Calculated properties

Task: estimate the optB88-vdW result for In4Al4P6SbAs (Cm) (remark: doubtful: it includes the strain energy of another functional's geometry).
Answer: enthalpy of mixing ΔH_mix from the R3m end members In2Al2P3Sb and In2Al2P3As 2.116 meV atom⁻¹